Computed values

| crystal | system | theory | remark | result |
|---|---|---|---|---|
| conversion of adsorbed CH₃C(C)C(CH₂)CH₃ and adsorbed oxygen into adsorbed CH₃C(C)C(CH)CH₃ and adsorbed OH on Ru(0001) | - | harmonic transition-state theory on RPBE//rev-vdW-DF2 | - | log10(kf/s⁻¹) at 200 °C, per site at unit coverages -0.8; log10(kf/s⁻¹) at 300 °C, per site at unit coverages 1.8; log10(kf/s⁻¹) at 400 °C, per site at unit coverages 3.5; 300 °C reverse rate constant per site at unit coverages, log10(k/s⁻¹) 2.1 |
| reaction H₂* + Cl* → HCl* + H* on Mo(110) precovered with 8.9 Cl per nm² | in-plane cell area 1.12 nm² | harmonic transition-state theory on optB88-vdW//rev-vdW-DF2 | the same calculation in rev-vdW-DF2 missed its lab check on clean surfaces' barriers; the barrier may be too high, as the path starts above the reactants' lowest state; the layer rearranges into a higher form than its reference, and a lower one may exist | log10(kf/s⁻¹) at 200 °C, per site at unit coverages -0.2; log10(kf/s⁻¹) at 300 °C, per site at unit coverages 1.4; log10(kf/s⁻¹) at 400 °C, per site at unit coverages 2.5 |
| reaction Rh(acac)(cod)* → Rh(CH3C(O)CHC(CH2)O)(cod)* + H* on Rh(211) | acac: acetylacetonate, cod: 1,5-cyclooctadiene | harmonic transition-state theory on optB88-vdW//rev-vdW-DF2 | the same calculation in rev-vdW-DF2 missed its lab check on barriers | log10 of the forward rate coefficient in s⁻¹ at 200 °C 7.5; log10 of the forward rate coefficient in s⁻¹ at 300 °C 8.4; log10 of the forward rate coefficient in s⁻¹ at 400 °C 9.0; 300 °C reverse rate constant per site at unit coverages, log10(k/s⁻¹) -0.8; log₁₀ of the surface reaction probability per collision from the gas phase at 300 °C 0.0 |
| surface reaction *HF → *F + *H on the Ir(211) surface already carrying 14.6 fluorine atoms per nm² | in-plane cell area 1.09 nm² | harmonic transition-state theory on rev-vdW-DF2 | this method missed its lab check on clean surfaces' barriers; an adsorbed state may be short-lived; the layer has a lower arrangement that the search missed; the layer rearranges into a higher form than its reference, and a lower one may exist; only an estimate, as no saddle converged | log10 of the forward rate coefficient in s⁻¹ at 200 °C -4.0; log10 of the forward rate coefficient in s⁻¹ at 300 °C -1.4; log10 of the forward rate coefficient in s⁻¹ at 400 °C 0.4 |